Calculated properties

[r2SCAN meta-GGA] Al7BN8 in Cm, Ce on Al's site, an ordered alloy, on the 4b site with 4 N neighbours at a mean 1.90 Å: shortest Ce–N separation, defect charge +2 = 2.16 Å, off-center displacement of Ce (charge state +2) = 0.30 Å, shortest Ce–N separation, defect charge +1 = 2.19 Å, off-center displacement of Ce (charge state +1) = 0.19 Å, shortest Ce–N separation, defect charge 0 = 2.20 Å, off-center displacement of Ce (charge state 0) = 0.14 Å